| Formula | Symmetry | Case | Functional | Remark | Result |
|---|---|---|---|---|---|
| trigonal CrMo2WN4 | P3m1 | -0.5% biaxial strain in the (0001) plane | PBE | doubtful | density of states within about 0.2 eV of the Fermi level 0.486 states/eV per atom; energy relative to the unstrained cell 1.196 meV/atom; mean in-plane stress, positive in tension -3.602 GPa |
| W4STe7 | - | atomically thin sheet | PW91 | - | density of states within about 0.2 eV of the Fermi level 0.185 states/eV per atom |
| mitrofanovite Pt3Te4 | R-3m | +2% biaxial strain in the (0001) plane | PBE+D3(BJ) | - | density of states within about 0.2 eV of the Fermi level 0.339 states/eV per atom; energy relative to the unstrained cell 9.685 meV/atom; mean in-plane stress, positive in tension 3.385 GPa |
| orthorhombic HfZrSi2 | Pmmm | - | LDA | - | density of states within about 0.2 eV of the Fermi level 0.425 states/eV per atom; mean Fermi velocity 4.425 10⁵ m/s |
| tetragonal RuTiCa2O6 | P4/mmm | - | PBE | - | density of states within about 0.2 eV of the Fermi level 0.350 states/eV per atom; spin polarisation near the Fermi level 2.19 % |
| tetragonal Cu2Ag2PF | P4mm | at 20 GPa | PBEsol | - | density of states within about 0.2 eV of the Fermi level 0.255 states/eV per atom |
| tetragonal ZnLi6Mg | P4/mmm | on the lattice of MgAg6Zn | LAK | - | density of states within about 0.2 eV of the Fermi level 0.359 states/eV per atom |
| WNbTe4 | - | atomically thin sheet | PBE | - | density of states within about 0.2 eV of the Fermi level 0.658 states/eV per atom |
| cubic TaP | Fm-3m | - | MS2 | - | density of states within about 0.2 eV of the Fermi level 0.664 states/eV per atom; mean Fermi velocity 7.403 10⁵ m/s |
| InAl2N2As | Imm2 | - | PBEsol | - | density of states within about 0.2 eV of the Fermi level 0.151 states/eV per atom |
| TiSeTe | - | atomically thin sheet | LDA | - | density of states within about 0.2 eV of the Fermi level 0.452 states/eV per atom |
| trigonal CuAl2 | P-3m1 | +1% biaxial strain in the (0001) plane | r2SCAN | - | density of states within about 0.2 eV of the Fermi level 0.218 states/eV per atom; mean Fermi velocity 10.67 10⁵ m/s; mean in-plane stress, positive in tension 2.053 GPa |
| monoclinic Nb2TiZrN4 | C2/m | +2% uniaxial strain along [100], other dimensions held | AM05 | - | density of states within about 0.2 eV of the Fermi level 0.360 states/eV per atom |
| orthorhombic CuMgOS | Pmmm | - | PBE | doubtful | density of states within about 0.2 eV of the Fermi level 0.305 states/eV per atom |
| monoclinic AlTi4Si3 | Pm | -2.4% biaxial strain in the (010) plane, other dimensions held | LDA | - | density of states within about 0.2 eV of the Fermi level 0.507 states/eV per atom |
| tetragonal Bi2GaTl | P4/mmm | -0.8% uniaxial strain along [100] | PBE | - | density of states within about 0.2 eV of the Fermi level 0.471 states/eV per atom; energy relative to the unstrained cell 0.142 meV/atom; uniaxial stress, positive in tension -0.162 GPa |